Computed values

Y3LuGaB3 [Cm] by PBEsol → atomic volume 17.7 Å³/atom
GeSSe [P2_1/c] by PET-OMAD-S+D3(BJ) (machine-learned potential) → formation energy from the elements -0.30 eV per atom
Mg5ZnTe3Se3 [R3] by PBEsol → me* 0.18 m₀
Hf2SnPtSe8 [P2/m], -2.4% uniaxial strain along [100] by LDA → electronic density of states near the Fermi level (within about 0.4 eV) 0.258 states/eV per atom
PbH2CdO2Cl2 [P3m1] by mBEEF → me* 0.40 m₀
marcasite-type RuTe2 [Pnnm] by r2SCAN → computed band gap Eg 0.52 eV [experiment: RuTe2 (phase not stated): band gap = 0.25 eV]
Co2GaGe [Fm-3m], +4.5% biaxial strain in the (001) plane, other dimensions held by r2SCAN → total magnetic moment per atom 0.39 Bohr magnetons per atom
Ag4Au2TaNbSe3S5 [Pm] by mTASK → hole conductivity effective mass (directional harmonic mean) 0.677 m₀
YScSi [P4/nmm] by HSE06 → computed band gap Eg 0.00 eV
ZnO [F-43m], -1.6% uniaxial strain along [110] by PBEsol → elastic strain energy 1.276 meV/atom, uniaxial tensile stress (negative in compression) -1.780 GPa
gallium antimonate (GaSbO4) [F-43m] by PET-OMAD-S (machine-learned potential) → lowest zone-center optical phonon frequency (negative if imaginary) -140.0 cm^-1
Cs2K2ZnP2 [R-3m], +1.5% biaxial strain in the (11-20) plane, other dimensions held by PBEsol (remark: doubtful) → total (electronic + ionic) dielectric constant 9.9
Lu5Co4Cu [P4/mmm] by WC → total magnetic moment per atom 0.15 Bohr magnetons per atom
Pt4AlGa3Ge4 [P-43m], -1% uniaxial strain along [001] by PBEsol → atomic volume 17.5 Å³/atom
Hf3Sn [P6_3/mmc] by PBEsol+SOC → computed band gap Eg 0.00 eV
PbMgSnHgTe4 [P2/m] by LDA → electronic density of states near the Fermi level (within about 0.4 eV) 0.305 states/eV per atom
SbF3 [Cmcm] by PET-MAD-S 1.6 (machine-learned potential) → formation energy from the elements -2.40 eV per atom [experiment: SbF3 (Ama2): formation enthalpy = -217.2 kcal/mol (298 K)]
Mg2Zn3S2Se3 [R3m] by PBEsol → me* 0.15 m₀
Cd2Zn3S3Se2 [Imm2], +1% biaxial strain in the (010) plane by PBEsol (remark: doubtful) → total (electronic + ionic) dielectric constant 10.3
NbRhGe [F-43m], +0.5% uniaxial strain along [110] by HSE06 → computed band gap Eg 1.34 eV
Y3Te2Se [P-3m1] by HSE06 → atomic volume 27.1 Å³/atom
La4In3Ga [R-3m] by HSEsol+SOC → atomic volume 28.9 Å³/atom
WNi3 [R-3m] by PBEsol → atomic volume 11.7 Å³/atom
Ga2AlP2As [P-3m1] by HSE06 → formation energy from the elements -0.13 eV per atom
Lu2Zr2Ag [I4/mmm], on the lattice of Sc2Zr2Ag by HSE06 → electronic density of states near the Fermi level (within about 0.2 eV) 0.979 states/eV per atom
Sr3Sc4O9 [R3] by PBEsol → total (electronic + ionic) dielectric constant 26.7
Ti2MoSi [Ama2] by r2SCAN → formation energy from the elements -0.50 eV per atom
NbRh5 [Cmmm], +2.4% biaxial strain in the (001) plane by HSE06 → electronic density of states near the Fermi level (within about 0.2 eV) 0.521 states/eV per atom, elastic strain energy 21.83 meV/atom, half-trace of the in-plane stress tensor (compression negative) 9.990 GPa
MoIn2SbO8 [Cmmm] by LDA (remark: not the ground state) → computed band gap Eg 0.00 eV
CuAgSn [R-3m] by r²SCAN+SOC → atomic volume 19.3 Å³/atom
LiAg2AlF6 [Fm-3m] by PET-MAD-S 1.6 (machine-learned potential) → atomic volume 11.0 Å³/atom
Sr2In2O2Te3 [C2/m] by HSE06 → K0 37 GPa